Simulation summary

With r2SCAN+D3(BJ), we obtain for tetragonal LaNaTi2O6 [P4/mmm, no. 123] (remark: doubtful) a hole effective mass (harmonic mean over directions) of 1.225 m_e.
With PBEsol, we obtain for monoclinic Ta3VO10 [Pm, no. 6] (at 4 GPa) a hole effective mass (harmonic mean over directions) of 1.883 m_e.